Simulation summary

DFT (PBEsol) gives neutral V_Al in intermetallic Mg2CoAl3 (P6_3/mmc, hexagonal) (36-atom cell, from the pure elements) a defect formation enthalpy ΔH_f of 1.17 eV.